At the r²SCAN level, Ag5Se2F2 in C2/m shows a 400–700 nm absorption cross section per volume of a sphere in water in the small-particle limit of 7.2 μm²/μm³ and a 700–1350 nm absorption cross section per volume of a sphere in water in the small-particle limit of 11 μm²/μm³.